First-principles data

Within PBEsol, Au₆Ba₃Cd₂Mg₃Zn (C2) is found to have an electronic density of states near the Fermi level (within about 0.4 eV) of 0.478 states/eV per atom and a ΔE_mix vs. C2 BaMgAu₂Zn and C2 BaMgAu₂Cd of 5.378 meV atom⁻¹. Within AM05, a Ga dopant on a Zn site in Rh₂Sn₄Zn (R3̄m) (1 out of 4) (remark: doubtful: it includes the strain energy of another functional's geometry) is found to have a substitution energy of -0.3 eV. An In dopant on a Mg site (site 3 of 4) in Mg₇NiO₈ (P4/mmm) (1 out of 28) was studied in PBEsol (remark: doubtful: the moment doesn't fit the electron count, so bands are partly filled on this k-mesh), where its electronic density of states near the Fermi level (within about 0.4 eV) equals 0.075 states/eV per atom, its electron spin polarization in an energy window around EF equals -58.28 %, its total spin moment per cell equals 6.554 μ_B and its highest spin magnetic moment among all atomic sites equals 1.341 μ_B. A Ge dopant on an In site (site 2 of 3) in ordered In₀.₃₇₅Ga₀.₆₂₅N (Cm) (1 out of 6) was studied in HSE06, where its substitution energy equals 0.6 eV. Within r2SCAN, a S dopant on a Se site (next to 3 Ba, 2 Ca and 1 Sr) in ordered Ba₀.₅Sr₀.₂₅Ca₀.₂₅Se (P2/m) (1 out of 24) is found to have a substitution energy of -0.1 eV. A W dopant on a Ca site in Bi₄CaTi₃ (Fmmm) (1 out of 4) was studied in PBEsol, where its electronic density of states near the Fermi level (within about 0.4 eV) equals 0.582 states/eV per atom. CoCu₃Ni₂ (Pm) was studied in HSE06, where its magnetization M equals 0.6 μB/atom. The (112̄0) surface of BaGaGeH (P3m1) (10.8 Å slab) was studied in HISS+SOC, where its valence band maximum below the vacuum level equals 3.9 eV.